formula & space group & case & theory & remark & result \\
\hline
4H-SiC & - & F-C pair (F_i–C_i), 4H polytype, charge -3, atom: F with 4 Si at 1.89 to 1.98 Å and 7 C at 2.30 to 2.43 Å, part of the defect & DFT (r2SCAN) & - & ground-state partial charge on fluorine from Bader analysis -0.97 e \\
unpassivated Si(100) reconstructed into asymmetric dimers with p(2×2) periodicity & - & band of the rock of CH3 bonded to Si (the 3rd highest in wavenumber of 3 such; one mode per cell) at the reacting site after the step SiMe3(NMe2) → SiMe3* + NMe2*, computational cell 1.2 nm² in area & DFT (PBEsol) & the product may have lower forms & harmonic normal-mode frequency 651 cm^-1 \\
bare α-Al2O3(0001) & - & surface Al atom (bonded to 3 O, and to C and Co of the adsorbate; 0.5 Å above the adsorbate-free surface's top heavy atom) beside intact adsorbed dicobalt hexacarbonyl tert-butylacetylene, coverage 0.73 per nm² & HSE06 ΔSCF on r²SCAN+rVV10 geometries & its lab check passed, but had no case like this; a bond of the surface opens & Al 2p3/2 chemical shift referenced to the substrate's own Al 2p3/2 line 0.60 eV \\
Hf0.5Zr0.5O2 (polar orthorhombic, No. 29) doped with Ba and Ta on 3.12% and 6.25% of the cation sites respectively & - & fully relaxed (zero stress), one Zr15Hf14Ta2BaO64 SQS realization, single ferroelectric domain, Voigt axes 1 ∥ long lattice vector and 3 ∥ P counted from fluorite & DFT (r2SCAN) & not checked against measurements & 33 component of the piezoelectric strain tensor d -1.9 pm/V; 31 component of the piezoelectric strain tensor d -5.4 pm/V; 32 component of the piezoelectric strain tensor d -2.1 pm/V; 15 component of the piezoelectric strain tensor d -3.3 pm/V; 24 component of the piezoelectric strain tensor d 9.5 pm/V; d33,f (clamped film, along c) -4.06 pm/V \\
the gas-phase dissociative ionization e⁻ + Zr(OEt)2 → Zr(OEt)⁺ + OEt + 2 e⁻ & - & - & CCSD(T)//ωB97X-D3(BJ) & not checked against measurements; a ground state's spin is unsure; a structure keeps a stray imaginary mode & thermodynamic threshold energy at 0 K 11.00 eV \\
reactant complex of the gas-phase abstraction Cu(P(CH3)3)(acac) + O → Cu(P(CH2)(CH3)2)(acac) + OH & - & triplet; acac: acetylacetonate & PW6B95-D3(BJ)//ωB97X-D3(BJ) & not checked against measurements & 298 K enthalpy referenced to the isolated reactants -166.7 kJ/mol \\
amorphous In-Zn mixed oxide with a molar In-to-Zn ratio of 1:2 & - & O atom (neighbours Zn at 2.03 Å (which has 4 O), Zn at 2.06 Å (4 O), Zn at 2.11 Å (5 O), In at 2.38 Å (6 O)), defect-free, melt-quenched sample 1, broadened by 1 eV, energy scale aligned to the experimental peak of ZnO & LAK with a full core hole on r²SCAN geometries & not checked against measurements; a learned potential made the glass & X-ray absorption cross-section σ at O K-edge peak 1 of 3 1.17 Mb; absolute height of the 2nd of 3 peaks in the oxygen K-edge absorption spectrum 0.75 Mb; O K-edge NEXAFS cross section at the 3rd of 3 maxima 0.36 Mb \\
amorphous InGaZnO4 quenched at 3 K/ps & - & O atom (bonded to 1 In, 1 Ga and 1 Zn; 3.14 Å from the defect) at an O vacancy (charge +2; the missing O was bonded to 3 Ga; nearest metals Ga at 1.6 Å, Ga at 2.1 Å, Ga at 2.7 Å, Ga at 2.7 Å and In at 3.2 Å) & LAK on r²SCAN geometries & such values missed their lab check; a learned potential made the glass; includes a lasting rearrangement of the glass & oxygen-17 quadrupolar coupling C_Q 5.12 MHz \\
Sn_2 cluster supported on a WS2 monolayer & - & most favorable adsorption geometry found, cluster unreacted with the surface & rev-vdW-DF2 & the same calculation in r2SCAN+rVV10 missed its lab check & cluster binding energy per atom vs. separated adatoms on the surface (positive = bound) 0.88 eV; single-atom removal energy, referenced to an isolated adatom on the surface 1.77 eV \\
polar orthorhombic (Pca21) HfO2 with La on 6.25% of the cation sites and compensating vacancies on 1.56% of the O sites & - & (001) film at +3% biaxial strain, one quasi-random Hf30La2O63 cell, lowest unconstrained path found for polarization reversal in 32 formula units & HSE06 on r²SCAN+rVV10 geometries & - & computed band-gap energy (at the transition state) 5.1 eV \\
gas-phase oxidative addition of GeH4 to Rh(Me-amd)(CO)2 to give RhH(Me-amd)(GeH3)(CO)2 & - & Me-amd: N,N'-dimethylacetamidinate & ωB97M-V//ωB97X-D3(BJ) & this method missed its lab check on activation energies & ΔH‡(298 K) relative to separated reactants on the singlet surface 39.3 kJ/mol \\
AlN(0001) with H2O adsorbed on a quarter of the first-layer Al atoms and OH on all the others & - & surface O atom (bonded to H and Al; accepting an H bond from N, donating an H bond to O; level with the adsorbate-free surface's top heavy atom) beside reacted NH3 (turned into NH4 (with H from the slab, with no bond to the surface)), coverage 1.00 × 10¹⁴ cm⁻² & r²SCAN ΔSCF on r²SCAN+rVV10 geometries & its lab check passed, but had no case like this; the slab has an unscreened polarization field; the surface is metastable, as it has a lower form; the slab's own field lowers the top's lines by roughly 0.55 eV against the substrate's; other products may be lower & E_B(O 1s) (adsorbate-free surface E_vac = 0, calibrated to one experimental line) 536.04 eV \\
protolytic elimination of HI from CuI + H2O2 to form Cu(OOH) in the gas phase & - & - & r²SCAN-D4//ωB97X-D3(BJ) & the same calculation in ωB97M-V missed its lab check on transition metals' reaction enthalpies & reaction enthalpy ΔH_r (298 K) 138.6 kJ/mol \\
the gas-phase protolysis Ni(EtCp)2 + HCOOH → Ni(EtCp)(HCOO) + EtCpH & - & EtCpH: 1-ethylcyclopentadiene & ωB97X-D3(BJ) & - & length of the newly formed Ni–O bond in the first product 2.06 Å; Mayer bond order of the new Ni-O bond in the first product 0.93; q_Ni (Hirshfeld, product 1) 0.32 e; H-C distance (new bond, second product) 1.11 Å; H–C Mayer bond order in the second product (new bond) 0.92 \\
breaking of the V-O bond in a cluster model of V2O5, VO(OH)2-OVO(OH)2, on reaction with HF2⁻ in the aqueous phase & - & 3 additional explicit water molecules, 1 M etchant, pathway in which the metal first binds the incoming group & LC-ωPBE-D3(BJ)/SMD//B3LYP-D4 & this method missed its lab check; includes the metal's uptake of water; the metal may hold too few waters; forms with a further bridge, which can be much lower, were left out & ΔG(TS4) vs. separated reactants (V–O cleavage, 25 °C) 16.0 kJ/mol; G_rel of the product complex (25 °C, reference: infinitely separated reactants) -4.4 kJ/mol \\
the aqueous cleavage of the Si-Si bond of Si(OH)3-Si(OH)3 (a cluster model of silicon) by water & - & 3 further explicit waters, in pure water, associative path & ωB97M-V/SMD//B3LYP-D4 & this method missed its lab check & in vacuo electronic energy contribution to the free energy of activation at 25 °C 52.0 kJ/mol; solvation contribution to the Gibbs free energy of activation (implicit solvent, 25 °C) -8.4 kJ/mol; zero-point correction to the Gibbs free energy barrier at 25 °C 12.2 kJ/mol; ΔH_therm contribution to ΔG‡(25 °C) -6.1 kJ/mol; entropic component of the activation free energy (−TΔS, 25 °C) 57.7 kJ/mol \\
amorphous phase of In-Ga-Zn-O with 3:2:1 cation stoichiometry & - & In atom (neighbours O at 2.05, 2.22, 2.24, 2.38 and 2.42 Å; H at 1.80 Å; nearest metal Zn at 2.86 Å; 1.8 Å from the defect) at interstitial H (charge -1; as H on metal; nearest metals In at 1.8 Å, Ga at 2.4 Å, Ga at 2.9 Å, In at 2.9 Å and Zn at 3.0 Å) & DFT (r2SCAN) & such values missed their lab check, which had only other elements; a learned potential made the glass; usually not the lowest form at this charge & indium-115 quadrupolar coupling C_Q -444 MHz; quadrupolar asymmetry 0.42 \\
perovskite BaTiO3 with 1 In and 1 Nb both substituting for Ti per 8 formula units & - & lowest-energy arrangement identified, zero stress, space group Cm (No. 8) & DD-PBE0 on r²SCAN+rVV10 geometries & not checked against measurements & computed band-gap energy 3.7 eV \\
GB diffusion of Si in fcc Ir, Σ9 (221)[1-10] symmetric tilt boundary & - & - & DFT (r2SCAN) & this method missed its lab check & sum of migration energy along [1-10] and any defect formation energy 0.98 eV; sum of migration energy along [11-4] and any defect formation energy 2.90 eV; change in diffusion activation energy from bulk to boundary (direction of lowest activation energy) -2.24 eV; Q_gb − Q_v + E_seg (minimum over directions, E_seg < 0 for segregation) -2.94 eV \\
substitutional In replacing one Ti atom at a depth of 4.2 Å beneath the TiN(100) surface & - & - & r²SCAN+rVV10 on rescaled rev-vdW-DF2 geometries & the same calculation in rev-vdW-DF2 missed its lab check on pure metals & energy change on replacing one titanium atom with indium drawn from gaseous InH3 less 3/2 H2, the removed atom going to solid titanium 4.01 eV \\
α-cristobalite SiO2(101) surface with 4.9 single silanol groups per nm² & - & band of the bend of OH bonded to Hf (the lower in wavenumber of 2 such; one mode per cell) at the reacting site after the step O-Hf(C5H5)(OH)2* + H2O → O-Hf(OH)3* + CpH (earlier: HfCp(NMe2)3 binds at O-H and loses NMe2 as HNMe2, then H2O replaces the grafted group's NMe2 with OH, releasing HNMe2 (twice)), computational cell 1.6 nm² in area & r²SCAN+rVV10 & such values missed their lab check in r2SCAN+rVV10; the product may have lower forms & harmonic normal-mode frequency 541 cm^-1; vibrational wavenumber in the harmonic approximation with hydrogen exchanged for deuterium 420 cm^-1 \\
[TiO(OH)4]²⁻(aq) + C6H6O3(aq) ⇌ [TiO(C6H5O3)(OH)3]²⁻(aq) + H2O & - & ligand, in any protonation state: maltolate & DLPNO-CCSD(T)/CBS//B3LYP-D4 plus ωB97M-V/SMD solvation with no outer waters & not checked against measurements, and ωB97M-V/SMD's mean absolute error on binding constants is 9.3 log units & logarithm of the equilibrium constant (log_10 K) at 25 °C 6.8 \\
alpha-GaN & - & H-Al pair (H_i–Al_Ga), spin-polarized, total moment 1 μB at charge state 0 and 0 μB at charge state -1 & hybrid DFT (HSE06) & one charge is never the lowest (negative U); the pair isn't bound at some charges; such values missed their lab check & full width at half maximum of the emission band at 0 K for hole capture at charge -1 0.47 eV \\
cubic MgO & Fm-3m & Re-for-Mg substitution (Re_Mg), charge state -1, free-carrier scattering neglected, defect concentration 1 × 10²⁰ cm⁻³ & PBEsol (partly with r²SCAN force constants) + T-matrix and Boltzmann transport & the same calculation in r2SCAN missed its lab check on dopants that give free carriers; the defect's scattering is probably a little low & lattice contribution to the thermal conductivity at 200 K 42.3 W/(m K); lattice contribution to the thermal conductivity at 400 K 26.0 W/(m K); lattice contribution to the thermal conductivity at 600 K 18.1 W/(m K) \\
F-43m SiGe containing 3.7×10²⁰ cm⁻³ of Cd_Ge defects (1.56% of Ge sites) & - & periodically doped ordered alloy, neutral impurities, r2SCAN cell parameters from before doping, excluding SOC & DFT (r2SCAN) & not checked against measurements; its carriers are neither clearly free nor bound & conduction band energy at the L point with respect to the CBM in the pristine host 0.421 eV; shift of the L-point conduction band valley relative to E_C after doping -0.007 eV \\
amorphous phase of In-Ga-Zn-O with 4:1:1 cation stoichiometry & - & O atom (bonded to 3 In and 1 Zn at 2.04 to 2.19 Å), non-defective cell, melt-quench realization 7 & LAK on r²SCAN geometries & such values missed their lab check; a learned potential made the glass & oxygen-17 quadrupolar coupling C_Q -1.96 MHz \\
Pca2₁ Hf0.25Zr0.75O2 with 6.25% Al on cation sites, compensated by vacancies on 1.56% of O sites & - & fully relaxed (zero stress), one Zr23Hf7Al2O63 SQS realization, single ferroelectric domain, Voigt axes 1 ∥ long lattice vector and 3 ∥ P counted from fluorite & r²SCAN+rVV10 & not checked against measurements; functionals disagree widely & piezoelectric tensor component e33 -1.37 C/m2 \\
SiH3SiHSiH3 adsorbed on Si-terminated C54-TiSi2(111) precovered with 15.4 F per nm² & - & 1.36 nm² cell & optB88-vdW//rev-vdW-DF2 & the same calculation in rev-vdW-DF2 missed its lab check on clean surfaces; the surface itself rearranges; the layer rearranges into a lower form than its reference; the layer has a lower arrangement that the search missed; may include a further rebuilding of the surface & formation energy relative to SiH4(g) and H2(g) 0.17 eV; E_ads − E_ads(clean surface), positive if weaker 0.87 eV \\
surface decomposition of CH3CHCH2* to CH3CHCH* + H* on the Al termination of NiAl(100) & - & - & harmonic transition-state theory on rev-vdW-DF2 & this method missed its lab check on barriers & log10 k_fwd (s⁻¹) at 200 °C 1.9; log10 k_fwd (s⁻¹) at 300 °C 3.9; log10 k_fwd (s⁻¹) at 400 °C 5.3; 300 °C reverse rate constant per site at unit coverages, log10(k/s⁻¹) 3.9; log10 of the reactive sticking probability at 300 °C 0.0 \\
transition state 2 in the cleavage of the Si-Si bond of Si(OH)3-SiH(SiH3)2, a cluster model of Si, by H2O in aqueous solution & - & 3 further explicit waters, in pure water, associative path; at this point: Si-Si breaks and H transfer & B3LYP-D4/C-PCM & - & interatomic distance r(Si-Si) for the bond to the departing group 2.942 Å; imaginary frequency (absolute value) 119 cm^-1 \\
the aqueous cleavage of the Ge-Ge bond of Ge(GeH3)(OH)F-GeH3 (a cluster model of germanium) by F⁻ & - & 3 further explicit waters, etchant at 1 mol/L, associative path & PBE0-D3(BJ)/SMD//B3LYP-D4 & this method missed its lab check & G_rel of the product complex (25 °C, reference: infinitely separated reactants) 19.9 kJ/mol \\
interstitial H near the orthorhombic HfO2(100)/amorphous SiO2 interface & - & depth 6.1 Å in o-HfO2 (from interface 2), 1 O neighbours at q = +1, 2 Hf neighbours at q = -1 & hybrid DFT (HSE06) & one site in one model; a metastable level; the H stays a proton, with its electrons on the stack's own atoms; its depth differs with its charge; this method missed its lab check; includes rebonding & vertical 0 → +1 transition level above the valence band maximum of orthorhombic HfO2 3.78 eV; relaxation energy after the vertical transition from charge 0 to +1 1.81 eV; configuration-coordinate difference ΔQ between the +1 and 0 charge states 6.8 amu^½ Å \\